Computed values

Calculations on the splitting of surface-bound CH3CH2OH into surface-bound CH3CH2O and H on the iridium (111) surface already carrying 1.9 cyclopentadienyl ligands per square nanometer (slab area 1.61 × 10⁻¹⁴ cm² per cell) with RPBE//rev-vdW-DF2 (remark: the layer has a lower arrangement that the search missed) yield a reverse barrier referenced to the products adsorbed separately of 0.52 eV.
With CCSD(T)//ωB97X-D3(BJ), we obtain for the gas-phase ion-pair formation e⁻ + ZnMe(iBu) → ZnMe⁻ + iBu⁺ (rearranged) + e⁻ (remark: not checked against measurements) a thermochemical threshold at 0 K of 8.88 eV.
Calculations on the reaction Mo(N(CH3)2)4* → Mo(N(CH3)2)3* + N(CH3)2* on Mo(321) precovered with 7.2 C per nm² (1.67 nm² cell) with harmonic transition-state theory on r2SCAN+rVV10//rev-vdW-DF2 (remark: the same calculation in rev-vdW-DF2 missed its lab check on clean surfaces' barriers; the surface itself rearranges; an adsorbed state may be short-lived) yield a log10(kf/s⁻¹) at 200 °C of 11.8, a log10(kf/s⁻¹) at 300 °C of 12.1 and a log10(kf/s⁻¹) at 400 °C of 12.3.
With PBEsol (partly with r2SCAN force constants) + T-matrix and Boltzmann transport, we obtain for iron at an interstitial site in rutile tin dioxide (space group P42/mnm) (defect conc. 1E20/cm3, q = +2, 4 unpaired e⁻, excl. free-carrier scattering) (remark: the same calculation in r2SCAN missed its lab check on dopants that give free carriers; the defect's scattering is probably a little low; leaves out scattering by the defect's spin or reorientation) an in-plane (⊥ c) lattice thermal conductivity at room temperature of 20.9 W/(m K) and a lattice contribution to the thermal conductivity in the c direction at room temperature of 33.1 W/(m K).
Calculations on a magnesium dopant on a hafnium site in m-hafnium oxide (charge state +1, 1 unpaired electron) with PBEsol (remark: rough, as a distortion around the defect is nearly unstable) yield an on-site IFC of Mg (softest axis) of 7.4 eV/Å², a middle eigenvalue of the on-site force-constant matrix of Mg of 10.4 eV/Å² and an on-site force constant of Mg along the stiffest direction of 14.1 eV/Å².
Calculations on the yttrium–hafnium complex (Y_Al–Hf_Al) in wurtzite aluminum nitride (charge -1, spin 1, about Cs symmetry, nucleus: N with 2 Al at 1.80 Å, 1 Hf at 2.12 Å and 1 Y at 2.20 Å, 2.12 Å from the atom with the most spin) with DD-PBE0 on HSE06 geometries yield an a_iso(¹⁴N) of -0.63 MHz, an axial part b of the ¹⁴N hyperfine interaction (A∥ = a_iso + 2b) of -0.98 MHz, a ¹⁴N nuclear quadrupole coupling constant of -1.00 MHz and a N↑ − N↓ in the atom's Voronoi cell of 0.118 electrons.
Calculations on the splitting of surface-bound HCOOH into surface-bound HCOO and H on the rhodium (211) surface already carrying 1.7 cyclopentadienyl ligands per square nanometer (slab area 1.78 × 10⁻¹⁴ cm² per cell) with harmonic transition-state theory on r2SCAN+rVV10//rev-vdW-DF2 (remark: the same calculation in rev-vdW-DF2 missed its lab check on clean surfaces' barriers; the search may have missed a lower arrangement of the layer; the slab's lower magnetic state isn't used) yield a log10(kf/s⁻¹) at 200 °C of 11.7, a log10(kf/s⁻¹) at 300 °C of 11.9, a log10(kf/s⁻¹) at 400 °C of 12.1 and a log10 of the reverse rate constant in s⁻¹ at 300 °C, per site at unit coverages of 1.8.
With B2GP-PLYP-D3(BJ)//ωB97X-D3(BJ), we obtain for the gas-phase ion-pair formation e⁻ + MnCp(CO)2(PF3) → MnCp(CO)(PF3)⁻ + CO⁺ + e⁻ (remark: not checked against measurements; the double hybrid and the other functionals disagree; spin-contaminated) a thermochemical threshold at 0 K of 16.00 eV.
With r2SCAN + one-dimensional multiphonon theory with HSE06 coupling, we obtain for a ruthenium dopant on an indium site in bixbyite indium oxide (space group Ia-3) (In site surrounded by 6 O atoms averaging 2.18 Å away, m_tot(q = +2) = 3 μB, m_tot(q = +1) = 2 μB) (remark: the host also self-traps holes; the repulsion is overstated; such values missed their lab check badly, and real capture can be far faster) a hole-capture cross section of the +1 charge state at room temperature, direct multiphonon process of 9.6e-22 cm².
With LAK on r2SCAN geometries, we obtain for C-doped AlSb (F-43m, 2.7×10²⁰ cm⁻³, 1.56% of Sb sites substituted) (periodic impurity array (q = 0), undoped r2SCAN+rVV10 latt. params., w/o SOC) (remark: not checked against measurements) a zone-folding-corrected Fermi velocity ratio vF(doped)/vF(undoped band) of 0.98, a spectral weight retained by the unfolded band at EF of 95 %, a C-derived fraction of the band at the Fermi level EF of 0.4 % and a projected weight of the undoped band on the atom to be replaced, at the Fermi surface of 1.3 %.
Calculations on an O atom (bonded to 2 Ga and 1 Zn; 1.75 Å from the defect) at interstitial H (charge -1; as a hydroxyl; nearest metals Ga at 2.3 Å, Ga at 2.6 Å, Ga at 2.7 Å, Zn at 3.0 Å and Ga at 3.2 Å) in amorphous GaZnO_x (Ga/Zn = 5/1) with r2SCAN (remark: not checked against measurements; a learned potential made the glass; metals trap two of the electrons; includes a lasting rearrangement of the glass; without the cell's charged background, about 0.2 eV higher per unit of positive charge; with the core hole its sign may differ) yield an initial-state oxygen 1s core-electron binding energy minus its mean value in the film without defects of -0.69 eV and an initial-state O 1s core-level shift (CLS) from the same atom's binding energy in the pristine structure of -0.42 eV.
Calculations on an ordered monolayer of the aminosilane C10H17NSi (O-H* + R-SiMe2(NMe2) → O-SiMe2R* + HNMe2, R = phenyl) on Si(111), with one OH on each top Si atom with BEEF-vdW on rev-vdW-DF2 geometries (remark: not checked against measurements; a small difference, which magnifies errors; at one density or more, includes a rearrangement of the surface) yield a ΔE per added molecule (2.61 → 3.13 molecules/nm², ΔE < 0 favorable) of 1.7 eV.
With r2SCAN, we obtain for an In atom (bonded to 6 O; 4.00 Å from the defect) at an O vacancy (charge +2; the missing O was bonded to 3 In and 1 Zn; nearest metals Zn at 2.0 Å, In at 2.4 Å, In at 2.5 Å, In at 2.6 Å and In at 3.3 Å) in amorphous In-Zn oxide (In:Zn = 2:1) (remark: not checked against measurements; a learned potential made the glass; without the cell's charged background, about 0.2 eV higher per unit of positive charge; with the core hole its sign may differ) an initial-state indium 1s core-electron binding energy minus its mean value in the film without defects of 0.04 eV and an initial-state In 1s core-level shift (CLS) from the same atom's binding energy in the pristine structure of 0.19 eV.
With optB86b-vdW on r2SCAN geometries, we obtain for a sodium dopant on a ruthenium site in ruthenium monosilicide (RuSi) (space group Pm-3m) (rich limits from the elemental reference phases or the onset of spontaneous vacancy formation, neglecting secondary compound phases) (remark: not checked against measurements) a Na impurity formation energy in the Ru-rich limit, referenced to bulk Na of 3.26 eV and a Na impurity formation energy in the Si-rich limit, referenced to bulk Na of 2.66 eV.
With HSE06 on r2SCAN geometries, we obtain for 3C-SiC (F-43m) with In on 3.7% of the Si sites (1.8×10²¹ cm⁻³) (periodic array of neutral dopants, at the undoped r2SCAN lattice, no spin-orbit coupling) (remark: not checked against measurements; unreliable, as the coarse k-mesh may polarize the carriers falsely; its carriers are neither clearly free nor bound) an exchange splitting of the conduction band minimum (minority minus majority spin) of 0.005 eV.
Calculations on one impact of a neutral 25 eV Ar atom on bare anatase TiO2(101) (perpendicular incidence, aimed 0.1 Å off the highest Ti atom, path 1.58 Å from O (at the top) and 0.10 Å from Ti (0.9 Å below the top), substrate at 0 K, at maximum force on the projectile) with r2SCAN molecular dynamics (remark: one trajectory, not a mean) yield an instantaneous force on the projectile of 50.7 eV/Å, an internuclear distance between the projectile and the closest Ti atom of 1.55 angstrom, a projectile depth coordinate measured from the host's highest atom (positive into the solid) of -0.56 angstrom and a projectile kinetic energy of 4.68 eV.
With HSE06, we obtain for an indium dopant on a bismuth site in Aurivillius-phase strontium bismuth tantalate (space group Cmc21) (remark: a further charge may be stable) a highest stable charge q of 0.00 e.
Calculations on gaseous Zr(NMe2)3(OSiH3)⁻ (doublet, anion of: tris(dimethylamido)(siloxo)zirconium) with ωB97X-D3(BJ) (remark: the ion is at best metastable) yield a widest angle at zirconium between Zr–N and Zr–O bonds of 133 °.
Calculations on thermal ALD of CuAl on Al/Cu-terminated η2-CuAl(001) (axes b < c < a) from Cu(hfac)(cod), then Al(CH3)3, then H2 (doses: 10 Pa for 2 s then 100 Pa for 10 s then 100 Pa for 10 s, with 5 s purges, cod: 1,5-cyclooctadiene, hfac: hexafluoroacetylacetonate) with a mean-field microkinetic model on optB88-vdW//rev-vdW-DF2 (worse than guessing on published processes) (remark: this model missed its lab check; the precursor already loosens a ligand as it lands; the model has no sink for the precursor's carbon, so any that stays limits growth; saturation is unsure, as dense layers rebuild the surface; no growth of CuAl, with solid Al2O3 favoured; that may be false, as this functional puts deposition too far uphill; not yet steady) yield a net Al gain per ALD cycle at a substrate temperature of 300 °C of 0.015 atoms/nm² and a net Cu gain per ALD cycle at a substrate temperature of 300 °C of 0.00 atoms/nm².
Calculations on Y at the coincidence interface of Cu(111) with Al-terminated α-Al2O3(0001) (substituting on the most open Cu site, one solute atom per 0.72 nm², matched at 13:4 surface cells, rotated by 13.9°, Al2O3 strained by -4.2% and -4.2%) with r2SCAN (remark: not checked against measurements; an idealized interface, with no sites tried inside the Al2O3; the cell's two interfaces act on each other across the thin layer; a lower, rearranged form isn't counted; the solute relaxes over 1 Å off that site) yield a dopant or impurity segregation energy, bulk Cu substitutional site as zero (negative if trapped) of -3.45 eV.
Calculations on substitutionally S-doped InAlP2 (P-4m2, 1.56% of P sites, 3.4×10²⁰ cm⁻³) (chemically ordered alloy, periodic neutral impurities, r2SCAN lattice of the undoped host, spin-orbit coupling neglected) with LAK on r2SCAN geometries (remark: the same calculation in HSE06 missed its lab check) yield a calculated change in Eg on adding as many electrons to the undoped host in jellium of 0.001 eV.
With harmonic transition-state theory on r2SCAN+rVV10//rev-vdW-DF2, we obtain for the reaction BH2N(C(CH3)(NCH3))(CH3)* → BHN(C(CH3)(NCH3))(CH3)* + H* on Ru(0001) (remark: the same calculation in rev-vdW-DF2 missed its lab check on barriers; a lower, chelated state may have been missed) a log10(kf/s⁻¹) at 200 °C of 12.4, a log10(kf/s⁻¹) at 300 °C of 12.6 and a log10(kf/s⁻¹) at 400 °C of 12.8.
Calculations on the reaction Ni(iPr-amd)2* → Ni(iPr-amd)* + iPr-amd* on Ni/Si-terminated NiSi(111) precovered with 3.9 Cl per nm² (1.54 nm² cell, iPr-amd: N,N'-diisopropylacetamidinate) with optB88-vdW//rev-vdW-DF2 (remark: the same calculation in rev-vdW-DF2 missed its lab check on clean surfaces' barriers; the saddle has no imaginary mode on a rigid slab; the layer rearranges into a higher form than its reference, and a lower one may exist; the search may have missed a lower arrangement of the layer; the clean surface was searched harder than the layer; it binds differently on the clean surface; the clean surface's value is doubtful) yield a coverage-induced shift of the transition-state energy from its clean-surface value, both relative to the gas phase of 0.84 eV.
With r2SCAN ΔSCF, we obtain for the phosphorus–beryllium complex (P_N–Be_Ga) in wurtzite gallium nitride (charge +1, atom: Be with 3 N at 1.68 to 1.73 Å and 1 P at 2.14 Å, part of the defect) (remark: such values missed their lab check, which had only other elements; functionals differ on Be's initial-state shifts) an initial-state contribution to the Be 1s core-level shift relative to substitutional Be on the Ga site in charge state -1 of 0.73 eV and a final-state relaxation contribution to the Be 1s BE shift (reference: Be on the Ga sublattice at charge -1) of -0.05 eV.
Calculations on N diffusion along the coincidence interface of Ir(111) with O-terminated α-quartz SiO2(0001) (lattices matched 13:4 by surface cells, in-plane rotation 13.9°, SiO2 lattice strained to fit by -0.4% and -0.4%) with r2SCAN (remark: this method missed its lab check; an idealized interface; some host atoms leave their sites in the lowest form) yield an activation energy for diffusion along [-101] (including any defect formation energy) of 1.74 eV, an activation energy for diffusion along [1-21] (including any defect formation energy) of 1.74 eV, a change in diffusion activation energy from bulk to boundary (direction of lowest activation energy) of -0.52 eV and a Qgb − Qv + E_seg (minimum over directions, E_seg < 0 for segregation) of -2.65 eV.
Calculations on sodium at an interstitial site in niobium disilicide (NbSi2) (space group P6222) with PBEsol on r2SCAN geometries (remark: not checked against measurements; it pushes an atom of Si off its site) yield an E_sol(Na) vs. bulk Na of 6.28 eV.
With r2SCAN + T-matrix, we obtain for a magnesium dopant on a carbon site in 3C-silicon carbide (space group F-43m) (net charge +4, off-centre Mg in the optimised geometry, akin to an interstitial with an adjacent vacancy) (remark: not checked against measurements; the defect's scattering is probably a little low; a charged defect's resonance can depend on the cell's size) a lowest resonance frequency in phonon scattering from the phase shifts, including broad resonances of 4.4 THz.
With rev-vdW-DF2 on r2SCAN+rVV10 geometries, we obtain for the reaction Ge-Se + H2S → Ge-SH + H-Se of one molecule with one Ge-Se bond in a-GeSe2 (at one 2.39 Å bond picked as typical, with the attacked Ge bonded to 4 Se, and the leaving Se to 1 Se and 1 Ge at an angle of 102° to the bond) (remark: the same calculation in r2SCAN+rVV10 missed its lab check on reaction energies; a learned potential made the glass; includes a lasting rearrangement of the glass) an E(product) − E(empty glass) − E(free molecule) of 0.46 eV.
With HSE06, we obtain for the yttrium–niobium complex (Y_Zr–Nb_Zr) in baddeleyite (zirconia) (charge -1, spin 1/2, about C1 symmetry, nucleus: Zr with 7 O at 2.05 to 2.28 Å, 3.42 Å from the atom with the most spin) a N↑ − N↓ in the atom's Voronoi cell of 0.007 electrons, a s-projected spin magnetization within the atom's PAW sphere of 0.002 electrons and a d contribution to the site's PAW-sphere spin magnetisation of 0.005 electrons.
With HSE06 on r2SCAN geometries, we obtain for a Ga atom (neighbours O at 1.84, 1.86, 1.91 and 1.94 Å; nearest metal Ga at 2.81 Å; 4.01 Å from the defect) at an O vacancy with two H 3.0 Å away (charge +1; as H2; the missing O was bonded to 1 Ga and 2 Zn; the metals nearest to the vacant site are Ga at 1.8 Å, Zn at 2.6 Å, Zn at 2.8 Å, In at 3.1 Å and Ga at 3.7 Å) in low-density amorphous InGaZnO4 (4.75 g/cm³) (remark: a learned potential made the glass; the structure isn't a minimum in HSE06; this form is never the stable one in HSE06) a s-projected atomic spin population (PAW sphere) of 0.002 electrons, a p-orbital spin population in the atom's PAW sphere of -0.001 electrons and a net spin of d character in the atom's projector augmented-wave sphere of 0.002 electrons.
With LC-ωPBE-D3(BJ)/SMD//B3LYP-D4, we obtain for the rupture of the silicon-silicon bond in SiH(OSiH3)2-SiH3 (a molecular model of native oxide on Si) on attack by the NH2O⁻ ion in water (associative attack at 1 molar etchant, with 3 more water molecules included explicitly) (remark: this method missed its lab check; the change with temperature is unreliable) a base-10 logarithm of the per-bond Eyring rate in s⁻¹ at 80 °C and an etchant concentration of 1 mol L⁻¹ of 6.5.
With RPBE//r2SCAN+rVV10, we obtain for the etch step (*N)3Si(OH) + H2O(g) → (*N)2Si(OH)2 + *NH (H2O breaking the Si-N back bond) on amorphous Si3N4 surface terminated with 4.3 NH2 and 4.3 NH per nm² (Si site with initial bond lengths Si-O 1.65 Å and Si-N 1.73, 1.78, 1.79 Å, breaking the 1.79 Å bond, 1.16 nm² cell) (remark: not checked against measurements; its edge-sharing tetrahedra may be unusually reactive; one patch of a glass that a learned potential made; one site of one small amorphous model; the surface is metastable, as it has a lower form) a ΔE (separated reactants → product) of -1.13 eV.